Computed values

- amorphous InGaZnO₄ (a-InGaZnO₄), O atom (neighbours Ga at 1.90 Å (which has 5 O), In at 2.09 Å (6 O), In at 2.10 Å (5 O); 2.55 Å from the defect) at an O vacancy (charge +2; the missing O was bonded to 2 In and 1 Zn; nearest metals Zn at 2.1 Å, In at 2.2 Å, In at 2.4 Å, Ga at 3.1 Å and Ga at 3.4 Å), convolved with a 1 eV broadening function, energies calibrated on the observed peak of ZnO: LAK with a full core hole on r2SCAN geometries (remark: not checked against measurements; a learned potential made the glass) peak cross-section of the O K-edge absorption (1st of 3 peaks) 0.76 Mb, peak cross-section of the O K-edge absorption (2nd of 3 peaks) 0.99 Mb, peak cross-section of the O K-edge absorption (3rd of 3 peaks) 0.64 Mb
- amorphous In-Ga-Zn-O (In:Ga:Zn = 1:1:4), O atom (neighbours Zn at 1.90 Å (which has 3 O), Ga at 1.93 Å (5 O), In at 2.16 Å (4 O); 2.15 Å from the defect) at an O vacancy (charge +2; the missing O was bonded to 1 In and 3 Zn; nearest metals In at 1.6 Å, Zn at 2.5 Å, Zn at 2.5 Å, Zn at 2.7 Å and Ga at 3.0 Å), convolved with a 1 eV broadening function, energies calibrated on the observed peak of ZnO: LAK with a full core hole on r2SCAN geometries (remark: not checked against measurements; a learned potential made the glass) peak cross-section of the O K-edge absorption (1st of 5 peaks) 0.93 Mb, peak cross-section of the O K-edge absorption (2nd of 5 peaks) 0.63 Mb, peak cross-section of the O K-edge absorption (3rd of 5 peaks) 0.68 Mb, peak cross-section of the O K-edge absorption (4th of 5 peaks) 0.52 Mb, peak cross-section of the O K-edge absorption (5th of 5 peaks) 0.55 Mb
- amorphous In-Ga-Zn-O (In:Ga:Zn = 2:1:2), O atom (neighbours Zn at 1.96 Å (which has 4 O), In at 2.15 Å (5 O), In at 2.16 Å (6 O), In at 2.25 Å (6 O)), non-defective cell, melt-quench realization 4, spectrum broadened by 1 eV, photon energies calibrated using the experimental ZnO peak: LAK with a full core hole on r2SCAN geometries (remark: not checked against measurements; a learned potential made the glass) peak cross-section of the O K-edge absorption (1st of 3 peaks) 0.89 Mb, peak cross-section of the O K-edge absorption (2nd of 3 peaks) 0.78 Mb, peak cross-section of the O K-edge absorption (3rd of 3 peaks) 0.35 Mb
- amorphous In-Ga-Zn-O (In:Ga:Zn = 1:1:2), O atom (neighbours Ga at 1.81 Å (which has 4 O), In at 2.04 Å (5 O), In at 2.17 Å (6 O)), lower-energy rearrangement of defect-free quenched sample 4, with a broadening of 1 eV, photon energies calibrated to the peak measured for ZnO: r2SCAN with a full core hole (remark: not checked against measurements; a learned potential made the glass) peak cross-section of the O K-edge absorption (1st of 3 peaks) 0.92 Mb, peak cross-section of the O K-edge absorption (2nd of 3 peaks) 0.80 Mb, peak cross-section of the O K-edge absorption (3rd of 3 peaks) 0.81 Mb
- amorphous In-Ga-Zn-O (In:Ga:Zn = 1:3:2), mean spectrum of 8 random O atoms, non-defective cell, melt-quench realization 2, spectrum broadened by 1 eV, photon energies calibrated using the experimental ZnO peak: LAK with a full core hole on r2SCAN geometries (remark: not checked against measurements; a learned potential made the glass) peak cross-section of the O K-edge absorption (the only peak) 1.04 Mb
- amorphous In-Ga-Zn-O (In:Ga:Zn = 2:1:1), O atom (neighbours Ga at 1.80 Å (which has 4 O), Zn at 1.88 Å (4 O), In at 2.17 Å (6 O)), non-defective cell, melt-quench realization 3, spectrum broadened by 1 eV, photon energies calibrated using the experimental ZnO peak: r2SCAN with half a core hole (remark: not checked against measurements; a learned potential made the glass) peak cross-section of the O K-edge absorption (1st of 3 peaks) 0.86 Mb, peak cross-section of the O K-edge absorption (2nd of 3 peaks) 0.94 Mb, peak cross-section of the O K-edge absorption (3rd of 3 peaks) 0.61 Mb
- amorphous In-Zn-O with In:Zn = 1:3, O atom (neighbours Zn at 1.88 Å (which has 3 O), Zn at 2.06 Å (4 O), Zn at 2.06 Å (4 O), In at 2.19 Å (6 O)), non-defective cell, melt-quench realization 4, spectrum broadened by 1 eV, photon energies calibrated using the experimental ZnO peak: LAK with a full core hole on r2SCAN geometries (remark: not checked against measurements; a learned potential made the glass) peak cross-section of the O K-edge absorption (1st of 3 peaks) 0.84 Mb, peak cross-section of the O K-edge absorption (2nd of 3 peaks) 1.00 Mb, peak cross-section of the O K-edge absorption (3rd of 3 peaks) 0.37 Mb
- amorphous Ga2O3, O atom (neighbours Ga at 1.81 Å (which has 4 O), Ga at 1.81 Å (4 O); 2.89 Å from the defect) at an O vacancy (charge 0; the missing O was bonded to 3 Ga; nearest metals Ga at 1.4 Å, Ga at 1.5 Å, Ga at 2.3 Å, Ga at 3.2 Å and Ga at 3.6 Å), 1 eV broadening, energy scale calibrated to ZnO's measured peak: r2SCAN with half a core hole (remark: not checked against measurements; a learned potential made the glass) peak cross-section of the O K-edge absorption (1st of 2 peaks) 1.19 Mb, peak cross-section of the O K-edge absorption (2nd of 2 peaks) 0.50 Mb
- amorphous In-Ga-Zn-O (In:Ga:Zn = 4:2:3), O atom (of a hydroxyl; neighbours In at 2.23 Å (which has 5 O), In at 2.26 Å (6 O), In at 2.31 Å (5 O); H at 0.995 Å; 1.0 Å from the defect) at interstitial H (charge +1; as a hydroxyl; nearest metals In at 2.6 Å, In at 2.6 Å, In at 2.7 Å, Ga at 2.8 Å and In at 3.0 Å), convolved with a 1 eV broadening function, energies calibrated on the observed peak of ZnO: LAK with a full core hole on r2SCAN geometries (remark: not checked against measurements; a learned potential made the glass) peak cross-section of the O K-edge absorption (1st of 3 peaks) 0.88 Mb, peak cross-section of the O K-edge absorption (2nd of 3 peaks) 1.25 Mb, peak cross-section of the O K-edge absorption (3rd of 3 peaks) 0.37 Mb
- amorphous In-Ga-Zn-O (In:Ga:Zn = 4:1:1), O atom (neighbours In at 2.05 Å (which has 5 O), In at 2.11 Å (6 O), In at 2.22 Å (6 O)), non-defective cell, melt-quench realization 2, spectrum broadened by 1 eV, photon energies calibrated using the experimental ZnO peak: r2SCAN with a full core hole (remark: not checked against measurements; a learned potential made the glass) peak cross-section of the O K-edge absorption (1st of 3 peaks) 0.90 Mb, peak cross-section of the O K-edge absorption (2nd of 3 peaks) 0.76 Mb, peak cross-section of the O K-edge absorption (3rd of 3 peaks) 0.34 Mb
- amorphous In-Ga-Zn oxide (In:Ga:Zn = 3:1:1), O atom (of a hydroxyl; neighbours Zn at 1.99 Å (which has 4 O), In at 2.13 Å (5 O), Zn at 2.41 Å (5 O); H at 1.000 Å; 1.0 Å from the defect) at interstitial H (charge +1; as a hydroxyl; nearest metals Zn at 2.4 Å, Zn at 2.4 Å, In at 2.6 Å, Zn at 2.8 Å and Zn at 2.9 Å), 1 eV broadening, energy scale calibrated to ZnO's measured peak: LAK with a full core hole on r2SCAN geometries (remark: not checked against measurements; a learned potential made the glass) peak cross-section of the O K-edge absorption (1st of 3 peaks) 0.74 Mb, peak cross-section of the O K-edge absorption (2nd of 3 peaks) 1.25 Mb, peak cross-section of the O K-edge absorption (3rd of 3 peaks) 1.03 Mb
- amorphous In-Ga-O with In:Ga = 1:1, O atom (neighbours Ga at 1.88 Å (which has 4 O), In at 2.21 Å (6 O), In at 2.22 Å (6 O), In at 2.36 Å (6 O)), non-defective cell, melt-quench realization 3, spectrum broadened by 1 eV, photon energies calibrated using the experimental ZnO peak: r2SCAN with a full core hole (remark: not checked against measurements; a learned potential made the glass) peak cross-section of the O K-edge absorption (1st of 2 peaks) 1.55 Mb, peak cross-section of the O K-edge absorption (2nd of 2 peaks) 0.82 Mb
- amorphous In₂O₃ (a-In₂O₃), O atom (neighbours In at 2.07 Å (which has 5 O), In at 2.17 Å (6 O), In at 2.24 Å (6 O); 2.66 Å from the defect) at an O vacancy (charge +2; the missing O was bonded to 4 In; nearest metals In at 2.1 Å, In at 2.2 Å, In at 2.3 Å, In at 2.7 Å and In at 3.5 Å), convolved with a 1 eV broadening function, energies calibrated on the observed peak of ZnO: r2SCAN with half a core hole (remark: not checked against measurements; a learned potential made the glass; the structure isn't a minimum in HSE06; includes a lasting rearrangement of the glass) peak cross-section of the O K-edge absorption (1st of 4 peaks) 1.17 Mb, peak cross-section of the O K-edge absorption (2nd of 4 peaks) 0.66 Mb, peak cross-section of the O K-edge absorption (3rd of 4 peaks) 0.86 Mb, peak cross-section of the O K-edge absorption (4th of 4 peaks) 0.68 Mb
- amorphous In-Ga-Zn-O (In:Ga:Zn = 1:3:6), O atom (neighbours Ga at 1.87 Å (which has 4 O), Ga at 1.91 Å (4 O), Ga at 1.91 Å (4 O)), non-defective cell, melt-quench realization 3, spectrum broadened by 1 eV, photon energies calibrated using the experimental ZnO peak: r2SCAN with a full core hole (remark: not checked against measurements; a learned potential made the glass) peak cross-section of the O K-edge absorption (1st of 3 peaks) 1.39 Mb, peak cross-section of the O K-edge absorption (2nd of 3 peaks) 1.05 Mb, peak cross-section of the O K-edge absorption (3rd of 3 peaks) 0.45 Mb
- amorphous In-Ga-Zn-O (In:Ga:Zn = 3:1:2), O atom (neighbours Zn at 1.98 Å (which has 4 O), In at 2.16 Å (5 O), In at 2.17 Å (6 O), In at 2.59 Å (5 O)), non-defective cell, melt-quench realization 2, spectrum broadened by 1 eV, photon energies calibrated using the experimental ZnO peak: LAK with a full core hole on r2SCAN geometries (remark: not checked against measurements; a learned potential made the glass) peak cross-section of the O K-edge absorption (1st of 2 peaks) 0.88 Mb, peak cross-section of the O K-edge absorption (2nd of 2 peaks) 0.42 Mb
- amorphous In-Ga-Zn oxide (In:Ga:Zn = 1:2:1), O atom (neighbours Ga at 1.88 Å (which has 4 O), Zn at 2.03 Å (4 O), Zn at 2.05 Å (4 O); 3.58 Å from the defect) at an O vacancy (charge +2; the missing O was bonded to 1 In and 2 Ga; nearest metals In at 1.8 Å, Ga at 2.1 Å, Ga at 2.9 Å, Zn at 3.2 Å and Ga at 3.3 Å), 1 eV broadening, energy scale calibrated to ZnO's measured peak: LAK with a full core hole on r2SCAN geometries (remark: not checked against measurements; a learned potential made the glass) peak cross-section of the O K-edge absorption (1st of 3 peaks) 1.67 Mb, peak cross-section of the O K-edge absorption (2nd of 3 peaks) 0.66 Mb, peak cross-section of the O K-edge absorption (3rd of 3 peaks) 0.46 Mb
- amorphous In-Ga-O with In:Ga = 3:1, O atom (neighbours In at 2.15 Å (which has 5 O), In at 2.16 Å (5 O), In at 2.30 Å (6 O), In at 2.33 Å (6 O); 1.95 Å from the defect) at an O vacancy (charge +2; the missing O was bonded to 4 In; nearest metals In at 2.0 Å, In at 2.2 Å, In at 2.3 Å, In at 3.0 Å and Ga at 3.2 Å), convolved with a 1 eV broadening function, energies calibrated on the observed peak of ZnO: r2SCAN with half a core hole (remark: not checked against measurements; a learned potential made the glass) peak cross-section of the O K-edge absorption (1st of 3 peaks) 1.37 Mb, peak cross-section of the O K-edge absorption (2nd of 3 peaks) 0.93 Mb, peak cross-section of the O K-edge absorption (3rd of 3 peaks) 0.46 Mb
- amorphous In-Ga-Zn-O (In:Ga:Zn = 2:2:1), O atom (neighbours Zn at 1.94 Å (which has 4 O), Ga at 1.98 Å (5 O), Ga at 2.00 Å (5 O), In at 2.36 Å (6 O)), non-defective cell, melt-quench realization 4, spectrum broadened by 1 eV, photon energies calibrated using the experimental ZnO peak: r2SCAN with half a core hole (remark: not checked against measurements; a learned potential made the glass) peak cross-section of the O K-edge absorption (1st of 2 peaks) 1.54 Mb, peak cross-section of the O K-edge absorption (2nd of 2 peaks) 1.47 Mb
- amorphous In-Ga-Zn-O (In:Ga:Zn = 10:1:1), O atom (neighbours Ga at 1.87 Å (which has 5 O), In at 2.09 Å (6 O), In at 2.19 Å (5 O)), non-defective cell, melt-quench realization 3, spectrum broadened by 1 eV, photon energies calibrated using the experimental ZnO peak: LAK with a full core hole on r2SCAN geometries (remark: not checked against measurements; a learned potential made the glass) peak cross-section of the O K-edge absorption (1st of 2 peaks) 0.90 Mb, peak cross-section of the O K-edge absorption (2nd of 2 peaks) 0.64 Mb